* zinc-blende SiC, W<sub>Si</sub>, defect charge +1, spin moment 1 μ<sub>B</sub>, 1×10²⁰ defects per cm³, phonon-electron scattering not included: r2SCAN + T-matrix and Boltzmann transport (remark: this method missed its lab check on dopants that give free carriers; the defect's scattering is probably a little low; leaves out scattering by the defect's spin or reorientation; the force constants are rough) average phonon-defect scattering rate at 2 THz due to force-constant changes only 0.99 ns⁻¹, average phonon-defect scattering rate at 3 THz due to force-constant changes only 8.0 ns⁻¹, average phonon-defect scattering rate at 4 THz due to force-constant changes only 58 ns⁻¹, average phonon-defect scattering rate at 6 THz due to force-constant changes only 120 ns⁻¹, average phonon-defect scattering rate at 8 THz due to force-constant changes only 140 ns⁻¹, average phonon-defect scattering rate at 12 THz due to force-constant changes only 62 ns⁻¹
* monoclinic Ga<sub>2</sub>O<sub>3</sub>, Sr<sub>Ga</sub>, octahedral Ga site, -1 charge state, free-carrier scattering neglected, defect concentration 1×10²⁰ cm⁻³: r2SCAN + T-matrix and Boltzmann transport (remark: this method missed its lab check on dopants that give free carriers; the defect's scattering is probably a little low) average phonon-defect scattering rate at 1.5 THz due to force-constant changes only 5.3 ns⁻¹, average phonon-defect scattering rate at 2 THz due to force-constant changes only 65 ns⁻¹, average phonon-defect scattering rate at 3 THz due to force-constant changes only 74 ns⁻¹, average phonon-defect scattering rate at 4 THz due to force-constant changes only 91 ns⁻¹, average phonon-defect scattering rate at 6 THz due to force-constant changes only 70 ns⁻¹
* ZnO (zinc oxide), Ni<sub>i</sub>, defect charge +2, spin moment 2 μ<sub>B</sub>, concentration 1·10²⁰ cm⁻³, neglecting scattering by free electrons and holes: PBEsol (partly with r2SCAN force constants) + T-matrix and Boltzmann transport (remark: the same calculation in r2SCAN missed its lab check on dopants that give free carriers; the defect's scattering is probably a little low; leaves out scattering by the defect's spin or reorientation; the longest shear waves are probably too slow) average phonon-defect scattering rate at 0.5 THz due to force-constant changes only 0.027 ns⁻¹, average phonon-defect scattering rate at 1 THz due to force-constant changes only 0.47 ns⁻¹
* rhombohedral ZnInGaO<sub>4</sub> (zinc indium gallium oxide) (space group R3m), Zr<sub>Zn</sub>, ordered host, 1×10²⁰ defects per cm³ in charge state +2, excluding free-carrier scattering: HSE06 (partly with r2SCAN force constants) + T-matrix and Boltzmann transport (remark: the same calculation in r2SCAN missed its lab check on dopants that give free carriers; the defect's scattering is probably a little low; the real, disordered material conducts heat much less well) average phonon-defect scattering rate at 0.5 THz due to force-constant changes only 0.011 ns⁻¹, average phonon-defect scattering rate at 1.5 THz due to force-constant changes only 1.3 ns⁻¹
* wurtzite GaN (space group P63mc), La on Ga's site, charge +1, 1 unpaired electron, no free-carrier scattering, 1e20 defects/cm³: PBEsol (partly with r2SCAN force constants) + T-matrix and Boltzmann transport (remark: the same calculation in r2SCAN missed its lab check on dopants that give free carriers; the defect's scattering is probably a little low; leaves out scattering by the defect's spin or reorientation; rough, as its electronic state depends on the k-points; sensitive to a small gap between the defect's levels) average phonon-defect scattering rate at 1 THz due to force-constant changes only 0.86 ns⁻¹, average phonon-defect scattering rate at 1.5 THz due to force-constant changes only 9.4 ns⁻¹, average phonon-defect scattering rate at 2 THz due to force-constant changes only 160 ns⁻¹, average phonon-defect scattering rate at 3 THz due to force-constant changes only 140 ns⁻¹, average phonon-defect scattering rate at 4 THz due to force-constant changes only 62 ns⁻¹, average phonon-defect scattering rate at 6 THz due to force-constant changes only 50 ns⁻¹